orthorhombic strontium zirconium trioxide (Pnma, no. 62), element: Sr by r²SCAN -> mean Sr 3d5/2 core-level shift due to screening 1.66 eV